Computed values

crystal & case & theory & remark & result \\
\hline
a free-standing (001) film of 8 cation layers cut from monoclinic (P21/c) ZrO2 & with 2 H2O taken up on each face per 27 Å² cell & HSE06 on r2SCAN+rVV10 geometries & the same calculation in r2SCAN+rVV10 missed its lab check & E_surf (mean of both faces, relative to the crystal and free H2O at 0 K) 0.0 J/m²; total-energy change on adsorption per H2O added to the pristine slab (negative if stabilizing) -1.223 eV \\
freestanding Hf0.5Zr0.5O2 membrane with (001) faces and 6 cation layers, derived from the tetragonal P42/nmc polymorph & indexed with a = 3.6 Å, b = 3.6 Å, c = 5.2 Å, alternating Hf/Zr planes, -3% in-plane biaxial strain, unpassivated & PBEsol on r2SCAN+rVV10 geometries & not checked against measurements & E_surf (mean of both faces, relative to the equally strained crystal) 1.3 J/m²; energy difference ΔE relative to the undeformed monoclinic (P21/c) bulk crystal 538.9 meV per cation; bulk energy change from the unstrained monoclinic (P21/c) phase to the parent crystal at the slab's strain 211.3 meV per cation; absolute difference in E_vac between the top and bottom surfaces 0.00 eV \\
freestanding (100)-oriented antipolar Pbca HfO2 thin film with a thickness of 6 cation layers & indexed with a = 10.0 Å, b = 5.2 Å, c = 5.0 Å, coverage of 1 HCl per 26 Å² on each surface & r2SCAN on r2SCAN+rVV10 geometries & not checked against measurements & E_surf (mean of both faces, relative to the crystal and free HCl at 0 K) 0.9 J/m²; energy above the monoclinic bulk (space group P21/c), with HCl referenced to the free molecule at 0 K 278.6 meV per cation; total energy of the corresponding bulk phase relative to the bulk m-phase (P21/c) 44.1 meV per cation; total-energy change on adsorption per HCl added to the pristine slab (negative if stabilizing) -2.059 eV \\
free-standing θ-Al2O3(001) slab (C2/m) with 7 cation layers & indexed with a = 11.8 Å, b = 2.9 Å, c = 5.6 Å, no adsorbates & r2SCAN on r2SCAN+rVV10 geometries & not checked against measurements & E_surf (mean of both faces) 1.9 J/m²; energy relative to the bulk α (corundum, R-3c) phase 346.5 meV per cation; energy of the crystal that it was cut from relative to the bulk α (corundum, R-3c) phase 54.6 meV per cation; absolute difference in E_vac between the top and bottom surfaces 1.78 eV \\